Calculated properties

CCSD(T)//PBE0-D3(BJ) predicts that the gas-phase reaction AsH2(tBu) + NH3 → AsH(tBu)(NH2) + H2 (remark: not checked against measurements) has an enthalpy of reaction at 298 K of 38.3 kJ/mol.
HSE06 ΔSCF on r2SCAN+rVV10 geometries predicts that a surface O atom (bonded to H and Al, and to Si of the adsorbate; 0.1 Å below the adsorbate-free surface's top heavy atom) beside intact adsorbed SiH2I2 on OH-terminated amorphous Al2O3 (7.2 OH nm⁻²) (surface coverage 0.90 nm⁻²) (remark: its lab check passed, but had no case like this; one small patch, and a learned potential made the glass; the surface is metastable, as it has a lower form; partly dissociated, with a bond stretched by over 18%; a bond of the surface opens) has an EB(O 1s) (adsorbate-free surface E_vac = 0, calibrated to one experimental line) of 538.79 eV and an O 1s core-level shift with respect to the substrate line of 2.80 eV.
rev-vdW-DF2//r2SCAN+rVV10 predicts that the reaction CH3* → CH3(g) (desorption of a radical) at a surface C atom on 4H-SiC (000-1) surface with the remaining sites H-covered (neighbouring C site occupied by H, cell area 0.98 nm²) (remark: not checked against measurements) has a desorption energy, ΔE_des of 3.85 eV.
HSE06+rVV10 on r2SCAN+rVV10 geometries predicts that single lead adatom on suspended monolayer HfSe2 (1T polytype) without defects (remark: the same calculation in r2SCAN+rVV10 missed its lab check; may not be converged) has an E_bind at the most favourable binding site, free-atom reference, positive when bound of 1.90 eV and a transition-state energy relative to the isolated atom, for passage through the sheet of 2.10 eV.
RPBE//rev-vdW-DF2 predicts that HCN* → CH* + N* on the Si-terminated NiSi2(111) surface (remark: only an estimate, as no saddle converged) has a transition-state energy relative to the adsorbed reactant of 2.24 eV and a transition-state energy referenced to the vapor-phase reactant of 1.90 eV.
ωB97M-V//ωB97X-D3(BJ) predicts that the gas-phase dissociation GeCl(OH)2⁺ → Ge(OH)2 + Cl⁺ (remark: not checked against measurements) has a dissociation energy at 0 K of 6.79 eV.
LAK on r2SCAN geometries predicts that an H atom (neighbours Ga at 1.68 Å (which has 4 O), Zn at 1.94 Å (3 O), In at 2.36 Å (5 O); nearest O at 2.75 and 2.79 Å) at an O vacancy holding one H (charge +1; as H on metal; the missing O was bonded to 1 In, 1 Ga and 1 Zn; nearest metals Ga at 1.8 Å, Zn at 1.9 Å, In at 2.2 Å, In at 3.5 Å and Ga at 3.5 Å) in amorphous phase of In-Ga-Zn-O with 2:1:2 cation stoichiometry (remark: such values missed their lab check, which had only other elements; a learned potential made the glass) has a nuclear quadrupole coupling constant C_Q of ²H of 0.060 MHz and a quadrupole asymmetry parameter η of 0.39.
RPBE predicts that chlorine substituted for aluminum at the coincidence-site-lattice (CSL) interface of RuAl(110) and Ti(0001) (1 solute per 1.26 nm², 10:18 surface unit cell match, twist angle 5.3°, Ti strain -2.2% and -4.2%) (remark: not checked against measurements; an idealized interface, with no sites tried inside the Ti) has a solute segregation energy to the energetically preferred site from a substitutional site in bulk RuAl (negative if bound) of -1.32 eV.
PBE0-D3(BJ) gives gaseous Li(EtCp) a r_min(Li–C), centre to ligand of 2.077 Å, a longest Li–C coordination distance at the Li center of 2.097 Å, an IAO atomic charge at the Li center of 0.93 e and a net Bader charge on the Li center of 0.87 e.
r2SCAN meta-GGA gives S on N's site in YAl3N4 (space group Cm) (an ordered alloy, on the 2a site with 4 Al neighbours at a mean 2.02 Å) a shortest S–Al separation, defect charge +1 of 2.32 Å and an off-centre displacement of the S atom at charge +1 of 0.06 Å.
ωB97X-D3(BJ) predicts that the product complex (PC) for CuCl + HI → CuI + HCl (protolysis, gas phase) (singlet spin state) has a ΔS(298 K, 1 bar) relative to separated reactants of -115.1 J/(mol K) and a Σq_Hirshfeld (atoms of reactant 1) of 0.24 e.
r2SCAN meta-GGA predicts that an In atom (bonded to 5 O; 3.97 Å from the defect) at an O vacancy holding one H (charge +1; as H on metal; the missing O was bonded to 3 In; nearest metals In at 2.1 Å, In at 2.3 Å, In at 2.6 Å, In at 2.9 Å and In at 3.3 Å) in amorphous phase of In-Ga-Zn-O with 5:1:6 cation stoichiometry (remark: not checked against measurements; a learned potential made the glass; without the cell's charged background, about 0.2 eV higher per unit of positive charge; with the core hole its sign may differ) has an initial-state ΔBE(In 1s) vs. the In mean in the defect-free film of 0.17 eV and an In 1s BE shift (initial state only, same atom, defective minus pristine) of 0.12 eV.